HISS run on ordered Hf₀.₅Zr₀.₅O₂ in #7, complex of an interstitial H atom and an Al dopant on a Zr site (Hᵢ–Al(Zr)), M_tot = 1 μ_B at q = -1, M_tot = 0 μ_B at q = -2, metastable state at q = -1 (remark: one charge is never the lowest (negative U); the host also self-traps holes; such values missed their lab check) finished: spectral width of the emission at T = 0 K (h⁺ capture, initial q = -2) = 0.56 eV
DFT (r2SCAN) run on corundum (Al₂O₃), complex of an O vacancy defect and a N dopant on an O site (VO–NO), M_tot = 1 μ_B at q = +2, M_tot = 0 μ_B at q = +1, metastable state at q = +2 (remark: such values missed their lab check) finished: emission bandwidth at 0 K for electron capture by a center of charge +2 = 0.78 eV
DFT (r2SCAN) run on C in Fd-3m, O on C's site, net spin 1 μB at charge +1 and 0 μB at charge 0 (remark: the spin is unsure; may be a broken-symmetry spin state; such values missed their lab check) finished: spectral width of the emission at T = 0 K (h⁺ capture, initial q = 0) = 0.18 eV
DD-r²SCAN run on C-type Y₂O₃, Ge dopant on an Y site (GeY), 6-coordinate Y site, mean Y–O bond length 2.28 Å, spin-only moments 1 μB (charge 0) and 0 μB (charge -1) (remark: one charge is never the lowest (negative U); one vibration describes it poorly; the host also self-traps holes; such values missed their lab check) finished: spectral width of the emission at T = 0 K (h⁺ capture, initial q = -1) = 0.37 eV
hybrid DFT (HSE06) run on tetragonal rutile SnO₂, Rh dopant on a Sn site (RhSn), M_tot = 1 μ_B at q = 0, M_tot = 0 μ_B at q = -1 (remark: such values missed their lab check) finished: spectral width of the emission at T = 0 K (h⁺ capture, initial q = -1) = 0.50 eV
DD-r²SCAN run on beta-Si₃N₄ in #176, complex of a C dopant on a N site and a B dopant on a Si site (CN–BSi), 3-coordinate N site, mean N–Si bond length 1.73 Å, spin-only moments 0 μB (charge +2) and 1 μB (charge +1) (remark: such values missed their lab check) finished: emission bandwidth at 0 K for electron capture by a center of charge +2 = 0.61 eV
DD-r²SCAN run on GaN, complex of an interstitial F atom and a Ga vacancy defect (Fᵢ–Vac(Ga)), M_tot = 1 μ_B at q = +1, M_tot = 2 μ_B at q = 0 (remark: the spin is unsure; may be a broken-symmetry spin state; the same atoms are lower as another defect; such values missed their lab check) finished: emission bandwidth at 0 K for electron capture by a center of charge +1 = 0.30 eV, spectral width of the emission at T = 0 K (h⁺ capture, initial q = 0) = 0.41 eV